Calculations on the barium lutetium niobium oxide Ba₂LuNbO₆ (space group Fm-3m, no. 225) with HSE06 yield a formation energy of -3.22 eV atom⁻¹.
Calculations on the tin telluride SnTe (space group Cmcm, no. 63) with HISS yield a computed bandgap energy of 0.00 eV. Experimentally, SnTe (NaCl type, Fm-3m) has a band gap of 0.3 eV.